Calculated properties

| formula | functional | formation energy per atom [eV atom⁻¹] | lab value |
|---|---|---|---|
| alpha-beryllium sulfate | DFT-PBE | -1.8 | formation enthalpy = -1200.8 kJ/mol (tetragonal, 298 K) |